Simulation summary

formula  symmetry  functional  result
BiCu3O2(SeO3)2I  Pmmn  r2SCAN+rVV10  electron mass (along a) 1.1 m_e; electron mass (along b) 1.4 m_e; electron mass (along c) 4.3 m_e
Na2CuGaF7  C2/c  r2SCAN meta-GGA  electron mass (along a) 10 m_e; electron mass (along b) 14 m_e
lanthanum(III) molybdate  C2/c  r2SCAN meta-GGA  electron mass (at 5° from the normal to the ab plane) 3.7 m_e; electron mass (at 5° from a) 4.8 m_e; electron mass (along b) 18 m_e
HgC4N3H5Cl2  P2_1/m  r2SCAN+rVV10  electron mass (normal to the bc plane) 0.81 m_e; electron mass (along c) 1.2 m_e; electron mass (along b) 1.6 m_e
GaAlS3  Cc  r2SCAN meta-GGA  electron mass (at 2° from the normal to the ab plane) 0.35 m_e; electron mass (across that direction) 0.52 m_e
NaBaSbSe3  P2_1/c  r2SCAN+rVV10  electron mass (at 4° from a) 0.19 m_e; electron mass (along b) 1.6 m_e; electron mass (at 4° from the normal to the ab plane) 2.7 m_e
CaZrSi2O7  C2  r2SCAN meta-GGA  electron mass (normal to the ab plane) 2.4 m_e; electron mass (along a) 4.2 m_e; electron mass (along b) 5.2 m_e
NaTlCaCl6  P-31c  r2SCAN+rVV10  electron mass (in the ab plane) 1.5 m_e; electron mass (along c) 1.6 m_e
Ba3Pd2ThO9  P-3m1  r2SCAN meta-GGA  electron mass (in the ab plane) 0.35 m_e; electron mass (along c) 0.41 m_e
NaAgPbCl4  Imma  r2SCAN+rVV10  electron mass (along b) 0.38 m_e; electron mass (along a) 1.1 m_e; electron mass (along c) 1.2 m_e
Y2Co(SO4)2(TeO3)2  P-1  r2SCAN+U  electron mass (at 4° from a) 4.5 m_e; electron mass (at 11° from [111]) 48 m_e
C16H19CrS2  P-1  r2SCAN+rVV10  electron mass (at 2° from b) 3.5 m_e; electron mass (at 8° from a) 15 m_e